{"formula": "Pt2Te", "sg": "No. 194", "case": "uniaxial [1-100] strain of +4.5%", "xc": "hybrid DFT (HSE06)", "theoretical bandgap [eV]": 0.00}
{"formula": "MoWTe4", "sg": "P-3m1", "case": "2 + 2 superlattice", "xc": "r2SCAN+rVV10", "theoretical bandgap [eV]": 0.89}